Calculated properties

* Cu2MgO4V [No. 187], under biaxial strain of -1% in the (0001) plane: PBE strain-induced change in total energy 2.083 meV per atom
* NbMoTe3 [P21/m]: PBE DOS within ~0.2 eV of E_F 0.553 states/eV per atom
* CGe2Si2Sn [No. 119], under biaxial strain of -1.6% in the (001) plane: PBEsol average in-plane stress (σ_xx + σ_yy)/2 (tensile > 0) -1.634 GPa
* rock-salt GeSe: PBEsol ΔE_f -0.24 eV atom⁻¹ [experiment: GeSe (Pnma): formation enthalpy = -50.3 kJ/mol (298.15 K, fluorine combustion calorimetry)]
* wurtzite AsIn, under biaxial strain of -1% in the (0001) plane: PBEsol lowest optical-branch frequency at the BZ center (negative for an imaginary mode) 36.58 cm-1
* ZrTiN [Cmmm]: r2SCAN DOS within ~0.2 eV of E_F 0.487 states/eV per atom
* AlIn3N3Sb [No. 25]: PBEsol maximum first-shell Al–neighbour separation r_max 1.935 Å
* O3PbZr [No. 87]: PBE structural energy difference relative to the P4mm form 21.10 meV per atom
* Ag2AlLi [No. 225]: PBE DOS within ~0.2 eV of E_F 0.279 states/eV per atom, ⟨v_F⟩ 12.02 10⁵ m/s
* hcp Al, under biaxial strain of -1% in the (0001) plane: EAM (force field) (remark: without LO-TO splitting) highest phonon wavenumber at q = 0 (without LO–TO splitting) 294 cm-1
* O5VW [No. 9]: HSEsol largest local magnetic moment (spin contribution) 1.050 Bohr magnetons
* GaSb [No. 194]: PBE bulk elastic modulus 53 GPa [experiment: GaSb (zincblende, F-43m): bulk modulus = 58 GPa (low-temperature limit)]